Calculated properties

formula & case & functional & remark & reaction energy at infinite separation of reactants and products [eV] \\
\hline
near-interface Ge dangling bond with two Si and one Ge back-bonds at SiO$_2$ on strain-relaxed Si$_{0.75}$Ge$_{0.25}$(001) & 1.4 Å into the Si0.75Ge0.25 from interface 1, total charge 0, reaction: Ge• + H2 → Ge-H + H & DFT-HSE06 & one path at one site in one model; an end point may not be fully relaxed; this method missed its lab check & 1.50 \\
three-coordinated Si bonded to one Ge, one O and one Si near the interface of HfO$_2$/SiO$_2$ on Si$_{0.5}$Ge$_{0.5}$(001) biaxially strained to Si & 0.4 Å into the Si0.5Ge0.5 from interface 4, the lower (001) face of Si0.5Ge0.5 against SiO2, total charge 0, reaction: Si• + H2 → Si-H + H & HISS & one path at one site in one model; the same calculation in HSE06 missed its lab check & 0.81 \\
near-interface Ga dangling bond with three N back-bonds at SiO$_2$ on both polar faces of GaN & 0.7 Å into the GaN from interface 1, the Ga face, (0001), of GaN against SiO2, total charge 0, reaction: Ga• + H2 → Ga-H + H & r²SCAN+rVV10 & one path at one site in one model; not checked against measurements & 1.30 \\
trivalent carbon defect bonded to three silicon atoms near the interface of SiO$_2$ on the polar faces of 4H-SiC & 0.8 Å into the 4H-SiC from interface 2, the C face, (000-1), of 4H-SiC against SiO2, total charge 0, reaction: C• + H2 → C-H + H & RPBE & one path at one site in one model; the same calculation in HSE06 missed its lab check & 0.52 \\
In dangling-bond defect (two In–As back bonds, one In–O) in the interfacial region of HfO$_2$ on In-terminated InAs(001) & 0.3 Å into the InAs from interface 1, the upper cation-terminated (001) face of InAs against HfO2, total charge 0, reaction: In• + H2 → In-H + H & DFT-r2SCAN & one path at one site in one model; an end point may not be fully relaxed; not checked against measurements & 2.03 \\
three-coordinated Si defect (2 × Si, 1 × O neighbors) near the interface of Si(001) with a SiO$_2$/HfO$_2$ stack, SiO$_2$ next to the Si & 0.5 Å into the Si from interface 4, the lower (001) face of Si against SiO2, total charge 0, reaction: Si• + H2 → Si-H + H & r²SCAN+rVV10 & one path at one site in one model; the same calculation in HSE06 missed its lab check & 1.00 \\